Calculated properties

amorphous SiO2 with 4.1 F per nm², C atom (bonded to 2 H, C and P) of intact adsorbed BuPO3H2, coverage 0.69 per nm² by r2SCAN ΔSCF on r2SCAN+rVV10 geometries (remark: not checked against measurements; one small patch, and a learned potential made the glass; the surface is metastable, as it has a lower form) -> core-level C 1s binding-energy shift (relative to C bonded to 2 H, C and P in gaseous BuPO3H2) 0.92 eV, initial-state part of the C 1s shift (relative to C bonded to 2 H, C and P in gaseous BuPO3H2) 1.64 eV, final-state (screening) part of the C 1s shift (relative to C bonded to 2 H, C and P in gaseous BuPO3H2) -0.72 eV